Crystal  Symmetry  Method  Remark  Result
NbTaO5  Cm  AM05  -  G_VRH 28.76 GPa; modulus of elasticity (Hill average) 76.48 GPa; energy of mixing ΔE_mix (reference states: Nb2O5 and Ta2O5, both in space group C2/m) 0.291 meV atom⁻¹; Poisson's ratio (Voigt–Reuss–Hill average) 0.330; polycrystalline P-wave velocity 4.821 km s⁻¹; isotropic aggregate V_S 2.430 km s⁻¹
Hg2CdS3  Imm2  PBEsol  -  G_VRH 16.29 GPa; modulus of elasticity (Hill average) 44.85 GPa; Poisson's ratio (Voigt–Reuss–Hill average) 0.377; polycrystalline P-wave velocity 3.502 km s⁻¹; isotropic aggregate V_S 1.558 km s⁻¹; Debye temperature (elastic) 178.6 K
CrCu2S4  I-42m  rVV10  -  G_VRH 19.51 GPa; modulus of elasticity (Hill average) 49.23 GPa; elastic stiffness coefficient c11 109.3 GPa; elastic stiffness coefficient c12 19.87 GPa; elastic stiffness coefficient c13 15.22 GPa
In6Se3S5  Cm  PET-MAD-S 1.6 (machine-learned potential)  -  G_VRH 14.15 GPa; modulus of elasticity (Hill average) 39.21 GPa; ω_max(Γ) of the simulation cell 266.3 cm⁻¹; energy of mixing ΔE_mix (reference states: In3S4 and In3Se4, both in space group Fd-3m) 7.210 meV atom⁻¹; Poisson's ratio (Voigt–Reuss–Hill average) 0.386; polycrystalline P-wave velocity 3.873 km s⁻¹
Sr3BaS4  P4/mmm  PET-MAD-S 1.6+D3(BJ) (machine-learned potential)  -  G_VRH 33.70 GPa; modulus of elasticity (Hill average) 83.24 GPa; elastic stiffness coefficient c11 94.80 GPa; elastic stiffness coefficient c12 43.77 GPa; elastic stiffness coefficient c13 18.32 GPa; elastic stiffness coefficient c33 120.8 GPa
Tl2LaNaI6  R3  PBEsol  -  G_VRH 3.32 GPa; modulus of elasticity (Hill average) 9.23 GPa; elastic stiffness coefficient c11 20.00 GPa; elastic stiffness coefficient c12 14.75 GPa
Sc3RhNi2Si3  Amm2  PET-OMat-S (machine-learned potential)  -  G_VRH 72.45 GPa; modulus of elasticity (Hill average) 184.6 GPa; ω_max(Γ) of the simulation cell 375.9 cm⁻¹; Poisson's ratio (Voigt–Reuss–Hill average) 0.274; polycrystalline P-wave velocity 6.603 km s⁻¹; isotropic aggregate V_S 3.684 km s⁻¹
ZrHf2Mn2S8  C2  PET-OMat-S (machine-learned potential)  -  G_VRH 23.50 GPa; modulus of elasticity (Hill average) 61.74 GPa; ω_max(Γ) of the simulation cell 356.2 cm⁻¹; energy of mixing ΔE_mix (reference states: Mn2Zr3S8 and Mn2Hf3S8, both in space group C2/m) -0.686 meV atom⁻¹; Poisson's ratio (Voigt–Reuss–Hill average) 0.314; polycrystalline P-wave velocity 4.237 km s⁻¹
Pd4W  I4/m  EAM (force field)  -  G_VRH 35.30 GPa; modulus of elasticity (Hill average) 98.62 GPa; elastic stiffness coefficient c11 196.9 GPa; elastic stiffness coefficient c12 135.4 GPa; elastic stiffness coefficient c13 147.5 GPa; elastic stiffness coefficient c33 177.6 GPa
Mn3Nb2Ge  P63/mmc  r2SCAN  doubtful  G_VRH 101.8 GPa; modulus of elasticity (Hill average) 243.2 GPa; elastic stiffness coefficient c11 285.6 GPa; elastic stiffness coefficient c12 29.90 GPa; elastic stiffness coefficient c13 59.94 GPa; elastic stiffness coefficient c33 328.4 GPa
PdSr2Ba3  Immm  SevenNet-l3i5 (machine-learned potential)  -  G_VRH 8.75 GPa; modulus of elasticity (Hill average) 23.65 GPa; Poisson's ratio (Voigt–Reuss–Hill average) 0.351
PdAu3In2  C2/m  PET-MAD-S 1.6 (machine-learned potential)  -  G_VRH 17.63 GPa; modulus of elasticity (Hill average) 49.62 GPa; Poisson's ratio (Voigt–Reuss–Hill average) 0.407; polycrystalline P-wave velocity 2.862 km s⁻¹; isotropic aggregate V_S 1.132 km s⁻¹; Debye temperature (elastic) 144.0 K
ZrGe2N4  Cc  SevenNet-0 (machine-learned potential)  -  G_VRH 59.62 GPa; modulus of elasticity (Hill average) 151.2 GPa; Poisson's ratio (Voigt–Reuss–Hill average) 0.268
chalcopyrite SnMgAs2  -  PBEsol  -  G_VRH 21.47 GPa; modulus of elasticity (Hill average) 56.52 GPa; elastic stiffness coefficient c11 69.67 GPa; elastic stiffness coefficient c12 41.59 GPa; elastic stiffness coefficient c13 42.59 GPa; elastic stiffness coefficient c33 68.04 GPa
Cu3La3Mg3As2P4  Cm  PET-MAD-S 1.6 (machine-learned potential)  -  G_VRH 41.78 GPa; modulus of elasticity (Hill average) 104.6 GPa; ω_max(Γ) of the simulation cell 353.0 cm⁻¹; energy of mixing ΔE_mix (reference states: MgLaCuP2 and MgLaCuAs2, both in space group P3m1) 0.627 meV atom⁻¹; Poisson's ratio (Voigt–Reuss–Hill average) 0.251; polycrystalline P-wave velocity 5.026 km s⁻¹
Ni2V4P3  Amm2  MACE-MPA-0 (machine-learned potential)  -  G_VRH 94.73 GPa; modulus of elasticity (Hill average) 243.8 GPa; Poisson's ratio (Voigt–Reuss–Hill average) 0.287; polycrystalline P-wave velocity 7.029 km s⁻¹; isotropic aggregate V_S 3.844 km s⁻¹; Debye temperature (elastic) 558.7 K